Simulation summary

According to GGA-PBEsol, PtAuAg10 (space group Cm) has a density of states within about 0.4 eV of the Fermi level of 0.294 states/eV per atom and an energy of mixing from AuAg5 and PtAg5 in the Amm2 structure of -4.348 meV/atom.
At the r²SCAN level, neutral Pt on the Co site in Y5Co2Pt (space group Fmmm, No. 69) (cell size N_atoms = 32) shows a density of states within about 0.4 eV of the Fermi level of 0.878 states/eV per atom.